First-principles data

Q: What does DFT-r2SCAN give for intermetallic Y$_{3}$Mn$_{2}$Co$_{7}$ (R$\bar{3}$m)?
A: The cell volume per atom is 15.2 Å³/atom.

Task: estimate the DFT-r2SCAN result for intermetallic V$_{2}$CrZn (P4/mmm).
Answer: intraband plasma frequency 2.17 eV, v$_{F}$,rms 3.18 ×10⁵ m/s, product of resistivity and mean free path 36.2 ×10⁻¹⁶ Ω m², lowest Drude plasma frequency 1.79 eV, plasma frequency along the direction where it is highest 2.34 eV and resistivity–mean free path product along the best axis 31.0 ×10⁻¹⁶ Ω m²

Task: estimate the r2SCAN+rVV10 result for the potassium thallium indium iodide KTlIn$_{2}$I$_{4}$ (P2/m).
Answer: valence-band separation E$_{v1}$ − E$_{v2}$ 0.91 eV

Task: estimate the DFT-r2SCAN result for intermetallic MgAg$_{9}$Zn$_{2}$ (P4/mmm).
Answer: principal component of the electric field gradient at the magnesium site 0.14 ×10²¹ V/m², Mg-site field-gradient asymmetry parameter 0.00, size of the Mg NMR quadrupolar coupling C$_{Q}$ 0.662 MHz, highest nuclear quadrupole resonance frequency of magnesium 0.198 MHz, principal component of the electric field gradient at the zinc site -0.14 ×10²¹ V/m² and Zn-site field-gradient asymmetry parameter 0.00

Q: What does DFT-r2SCAN give for NaIn(SeO$_{3}$)$_{2}$ (Pnma)?
A: The principal component of the electric field gradient at the sodium site is -0.34 ×10²¹ V/m², the Na-site field-gradient asymmetry parameter is 0.33, the size of the Na NMR quadrupolar coupling C$_{Q}$ is 0.849 MHz, the highest nuclear quadrupole resonance frequency of sodium is 0.432 MHz, the principal component of the electric field gradient at the indium site is -2.72 ×10²¹ V/m² and the In-site field-gradient asymmetry parameter is 0.58.

Q: What does r2SCAN+rVV10 give for (NH4)2ReF6 (P-3m1)?
A: The electron effective mass is 32.00 m0.

Q: What does r2SCAN+rVV10 give for C$_{14}$H$_{38}$N$_{8}$NiO$_{12}$ (P$\bar{1}$)?
A: The E_above_hull is 184 meV per atom, the energy of cohesion is 4.22 eV per atom and the density is 1.63 g cm⁻³.

Task: estimate the DFT-r2SCAN result for the lanthanum nickel silicide LaNiSi$_{3}$ (I4mm).
Answer: intraband plasma frequency 4.56 eV, v$_{F}$,rms 8.10 ×10⁵ m/s, product of resistivity and mean free path 20.1 ×10⁻¹⁶ Ω m², lowest Drude plasma frequency 2.47 eV, plasma frequency along the direction where it is highest 5.31 eV and resistivity–mean free path product along the best axis 15.4 ×10⁻¹⁶ Ω m²

Q: What does DFT-r2SCAN give for La4AgAuN (Cmcm)?
A: The Fermi-level density of states g(E$_{F}$) in the presence of SOC is 0.92 per eV per atom.

Q: What does DFT-r2SCAN give for LiYbP$_{4}$O$_{12}$ (C2/c)?
A: The hole eff. mass (4° from c) is 32 m0.

Q: What does DFT-r2SCAN give for intermetallic RhPt$_{2}$Ga$_{8}$ (C2/m)?
A: The L* value is 79, the color coordinate a* is 0.00, the b* is 2 and the metric chroma C*$_{ab}$ is 2.

Q: What does r2SCAN+rVV10 give for ordered Cd$_{0.5}$Zn$_{0.5}$Se (P$\bar{4}$m2)?
A: The electron effective mass m$_{n}$* (density of states) is 0.11 m0, the effective density of states at the conduction band edge at 300 K is 9.4e+17 per cm³, the energy separation between the two lowest conduction bands is 2.04 eV, the hole effective mass m$_{h}$* is 0.62 m0, the valence band DOS mass is 1.3 m0 and the N$_{V}$ (300 K) is 3.7e+19 per cm³.

Task: estimate the DFT-r2SCAN result for intermetallic MgNi$_{3}$Zn$_{4}$ (P4/mmm).
Answer: intraband plasma frequency 5.84 eV, v$_{F}$,rms 6.33 ×10⁵ m/s, product of resistivity and mean free path 10.1 ×10⁻¹⁶ Ω m², lowest Drude plasma frequency 5.31 eV, plasma frequency along the direction where it is highest 6.79 eV and resistivity–mean free path product along the best axis 8.05 ×10⁻¹⁶ Ω m²

Task: estimate the DFT-r2SCAN result for the zirconium sulfide Zr$_{5}$S$_{8}$ (C2/m).
Answer: maximum ρλ over the transport axes 121 ×10⁻¹⁶ Ω m²

Task: estimate the DFT-r2SCAN result for Ca2Ir2In3Ga (Cm).
Answer: principal component of the electric field gradient at the gallium site 8.02 ×10²¹ V/m², Ga-site field-gradient asymmetry parameter 0.01, size of the Ga NMR quadrupolar coupling C$_{Q}$ 33.2 MHz and highest nuclear quadrupole resonance frequency of gallium 16.6 MHz

Task: estimate the r2SCAN+rVV10 result for Tl4Ce3MnSe8 (R-3m).
Answer: D(E$_{F}$) 0.89 per eV per atom